Computed values

[HSEsol] CdGeN2 in I-42d: magnetic moment = 0.0 μB per atom
[DFT-r2SCAN] Ac2AsSe in R-3m, No. 166: magnetic moment = 0.0 μB per atom
[vdW-DF-cx] Y2Sc2O4(OH)2Se in Amm2, No. 38: magnetic moment = 0.0 μB per atom
[DFT-r2SCAN] Ba2InTaO6 in Fm-3m: magnetic moment = 0.0 μB per atom
[r2SCANh] Cu16Zn7GeSi8Te16S16 in P2, No. 3: magnetic moment = 0.0 μB per atom
[r2SCAN+rVV10] Sr6Bi2Te3 in C2/m, No. 12: magnetic moment = 0.0 μB per atom
[DFT-r2SCAN] PdZr8As3Te9 in R-3m, No. 166: magnetic moment = 0.0 μB per atom
[DFT-r2SCAN] KNbO3 in R-3: magnetic moment = 0.0 μB per atom
[DFT-HSE06] ZnBeS2 in I-42d, No. 122: magnetic moment = 0.0 μB per atom
[DFT-r2SCAN] Ni8HgCdZn5Al2 in I4mm, No. 107: magnetic moment = 0.0 μB per atom
[DFT-r2SCAN] ThNiIrGa2 in P4/nmm, No. 129: magnetic moment = 0.0 μB per atom
[DFT-r2SCAN] NaLa3CdO6 in R-3c: magnetic moment = 0.0 μB per atom
[DFT-r2SCAN] Si in P-3m1, No. 164: magnetic moment = 0.0 μB per atom
[DFT-r2SCAN] BaCa4Pt2In in I4/mcm: magnetic moment = 0.0 μB per atom
[DFT-r2SCAN] SrZnSi in P-6m2, No. 187: magnetic moment = 0.0 μB per atom
[r2SCAN+U] cubic perovskite SrCrO3 in Pm-3m: magnetic moment = 0.0 μB per atom
[r2SCAN+D4] AlH3SiCO3 in R-3, No. 148: magnetic moment = 0.0 μB per atom
[r2SCAN+rVV10] Rb2As2P in Fmmm: magnetic moment = 0.0 μB per atom
[DFT-r2SCAN] ZrCo2Si2 in Pbcm: magnetic moment = 0.2 μB per atom
[DFT-r2SCAN] Na9Ir8O24 in R-3, No. 148: magnetic moment = 0.1 μB per atom
[DFT-r2SCAN] RaCu9Al4 in I4/mcm, No. 140: magnetic moment = 0.0 μB per atom
[DFT-r2SCAN] Hg3Ti6N4 in P63/mmc: magnetic moment = 0.0 μB per atom
[DFT-r2SCAN] Na3Pt4Ga7 in Immm, No. 71: magnetic moment = 0.0 μB per atom
[DFT-r2SCAN] Li59AuNb12O60 in P2/m, No. 10: magnetic moment = 0.0 μB per atom